Computed values

compound; system; theory; remark; log K for binding at 25 °C
solution equilibrium [Ce(H2O)8]^3+ + C6H5O7^3- <=> [Ce(C6H5O7)(H2O)6] + 2 H2O (water as solvent); ligand, in any protonation state: citrate; PBE0-D3(BJ)/SMD//B3LYP-D4 with 12 explicit outer waters; "the same calculation in ωB97M-V/SMD missed its lab check; the method's mean absolute error on like measurements is 3.3 log units"; 12.8
binding of the C6H12NO4⁻ anion to [Cu(H2O)6]²⁺ yielding [Cu(C6H12NO4)(H2O)2]⁺ + 4 H2O in water; ligand, in any protonation state: bicinate; PBE0-D3(BJ)/SMD//B3LYP-D4 with 12 explicit outer waters; "the same calculation in ωB97M-V/SMD missed its lab check; the method's mean absolute error on like measurements is 3.3 log units"; 16.5
formation of [Ce(C6H8N3O2)(H2O)7]²⁺ from [Ce(H2O)8]³⁺ and C6H8N3O2⁻ in aqueous solution with release of H2O; ligand, in any protonation state: L-histidinate; r²SCAN-D4/SMD//B3LYP-D4 with 12 explicit outer waters; "the same calculation in ωB97M-V/SMD missed its lab check; the method's mean absolute error on like measurements is 2.9 log units; Ce's f orbital was held fixed, which can move it by several kJ/mol"; 4.5
[Ce(H2O)8]^3+ + C4H5NO4^2- = [Ce(C4H5NO4)(H2O)6]^+ + 2 H2O (aqueous); ligand, in any protonation state: iminodiacetate; ωB97M-V/C-PCM//B3LYP-D4 with no outer waters; "the same calculation in ωB97M-V/SMD missed its lab check; a structure keeps a stray imaginary mode"; 32.0
complex formation in water (SO4²⁻ + [La(H2O)9]³⁺ ⇌ [La(SO4)(H2O)8]⁺ + H2O); ligand, in any protonation state: sulfate; PBE0-D3(BJ)/SMD//B3LYP-D4 with 12 explicit outer waters; "the same calculation in ωB97M-V/SMD missed its lab check; the method's mean absolute error on like measurements is 3.3 log units"; 5.7
ligand exchange in water ([Fe(H3SiO4)(H2O)5]⁺ + H3SiO4⁻ ⇄ [Fe(H3SiO4)2(H2O)4] + H2O); ligand, in any protonation state: silicate; PBE0-D3(BJ)/SMD//B3LYP-D4 with 12 explicit outer waters; "the same calculation in ωB97M-V/SMD missed its lab check; the method's mean absolute error on like measurements is 3.3 log units"; 4.4
equilibrium [RhCl3(H2O)3](aq) + Cl⁻(aq) ⇌ [RhCl4(H2O)2]⁻(aq) + H2O; -; LC-ωPBE-D3(BJ)/SMD//B3LYP-D4 with no outer waters; "the same calculation in ωB97M-V/SMD missed its lab check; the method's mean absolute error on like measurements is 10.4 log units"; 7.7
binding of the C2H4NO2⁻ anion to [Co(C2H4NO2)(H2O)4]²⁺ yielding [Co(C2H4NO2)2(H2O)2]⁺ + 2 H2O in water; ligand, in any protonation state: glycinate; DLPNO-CCSD(T)/CBS//B3LYP-D4 plus ωB97M-V/SMD solvation with no outer waters; "the same calculation in ωB97M-V/SMD missed its lab check; the method's mean absolute error on like measurements is 9.5 log units"; 24.3